Calculated properties

## LaMgGa (P-62m, No. 189), temperature: 300
a constant relaxation time in r2SCAN with spin-orbit coupling results
Seebeck coefficient without doping at 300 K: -25 μV/K